p(2×2)-O/Ir(111) (0.25 ML, fcc hollow), surface Ir atom (bonded to 9 Ir, and to I and Hf of the adsorbate; 1.2 Å below the adsorbate-free surface's top heavy atom) beside reacted HfI4 (split into HfI3 (on Ir and O) and I (on Ir)), coverage 0.98 per nm²
functional: RPBE ΔSCF on r2SCAN+rVV10 geometries
remark: its lab check passed, but had no case like this; other products may be lower
core-level Ir 4f7/2 binding energy (from the Fermi level, calibrated to one measured line): 60.43 eV
core-level Ir 4f7/2 binding-energy shift (relative to the substrate's own line): -0.38 eV